1. Au7CoCu2O2Pt (P3m1): r2SCAN+rVV10 ω_p (maximum over directions) 7.15 eV, plasma frequency anisotropy (ω_p,max − ω_p,min) 5.93 eV
2. CdGeN2 (I-42d): r2SCAN meta-GGA static dielectric constant κ 12
3. BiCsO2 (C2/c): HSE06 hybrid DFT calculated lowest direct bandgap 3.44 eV, ρ_calc 6.13 g/cc
4. C4CuY3 (Immm): DFT (PBE) cell volume per atom 14 Å³/atom